First-principles data

PbTiAlSnO6 (Pm, monoclinic) / DFT-PBEsol / mean nearest-neighbour (NN) distance of titanium for a coordination number of 5 1.901 angstrom / mean nearest-neighbour (NN) distance of aluminum for a coordination number of 5 1.888 angstrom
ZrTiO4 (Cm, monoclinic) / DFT-HSE06 / mean nearest-neighbour (NN) distance of titanium for a coordination number of 5 1.942 angstrom / mean nearest-neighbour (NN) distance of zirconium for a coordination number of 5 2.049 angstrom